Compound	Space group	System	Theory	Computed energy gap [eV]
Ge4 Sn1	R3m	pressure: 1.5 GPa	PBEsol	0.0
Al1 As2 In3 Sb2	Cmm2	-	mBEEF	0.2